At the PBEsol level, TaMoO4 (I41md) shows a K_0 of 271 GPa.

According to PET-MAD-S 1.6 (machine-learned potential), tetragonal lithium radium tin selenide Li2RaSnSe4 (I-42m) has a K_0 of 37 GPa.

According to SevenNet-0+D3(BJ) (machine-learned potential), tetragonal Bi4 La3 Lu1 O4 S8 (I4mm) has a K_0 of 71 GPa.

According to Stillinger-Weber (force field), monoclinic Cd5 Hg1 S3 Se1 Te2 (Cm) has a K_0 of 53 GPa.

According to PBEsol, ZnBi2F8 (C2/m) has a K_0 of 68 GPa.

At the MACE-MPA-0 (machine-learned potential) level, cubic TiW2Mn intermetallic (F-43m) shows a K_0 of 255 GPa.

According to PBEsol, Co8P8Te5Se3 (P1) has a K_0 of 140 GPa.

According to PBEsol, monoclinic Mg1 S1 Te3 Zn3 (Pm) has a K_0 of 50 GPa.

According to PET-OMat-S (machine-learned potential), Rh2Co3 (P-6m2) has a K_0 of 203 GPa.

According to PET-OMAD-S (machine-learned potential), tetragonal zirconium titanium niobium nitride ZrTi2Nb2N5 (I4mm) has a K_0 of 271 GPa.

At the MACE-MPA-0 (machine-learned potential) level, orthorhombic In6 La1 Mg2 Pr1 Pt2 (Pmm2) shows a K_0 of 68 GPa.

At the r2SCAN level, cubic C1 O3 Ti4 (Pm-3m) shows a K_0 of 248 GPa.

At the PBEsol level, Rh2Pd7 (P-31m) shows a K_0 of 223 GPa.

At the PET-OMat-S (machine-learned potential) level, orthorhombic Pd3Ag2Sn intermetallic (Cmmm) shows a K_0 of 121 GPa.

At the PET-MAD-S 1.6 (machine-learned potential) level, BaAu3Si (P4/nmm) shows a K_0 of 72 GPa.

According to PBEsol, tetragonal lanthanum scandium bismuth phosphide La2Sc2Bi2P (I4/mmm) has a K_0 of 64 GPa.

At the r2SCAN level, C1b MnPtSn shows a K_0 of 118 GPa.

According to MACE-MPA-0 (machine-learned potential), monoclinic As1 N1 O1 (Cc) has a K_0 of 26 GPa.

According to r2SCAN, Nb4Co3IrPb4 (P-43m) has a K_0 of 159 GPa.

According to PET-OMAD-S (machine-learned potential), tetragonal potassium calcium arsenide KCaAs (P4/nmm) has a K_0 of 22 GPa.

According to SevenNet-l3i5 (machine-learned potential), tetragonal As1 Ca2 Cs2 P1 (P4mm) has a K_0 of 15 GPa.

At the PBEsol level, trigonal AuCuSn2 intermetallic (P-3m1) shows a K_0 of 90 GPa.

According to PET-OMAD-S+D3(BJ) (machine-learned potential), monoclinic gallium selenide Ga2Se5 (C2/m) has a K_0 of 33 GPa.

According to WC, trigonal rubidium lithium palladium fluoride RbLiPdF6 (P312) has a K_0 of 29 GPa.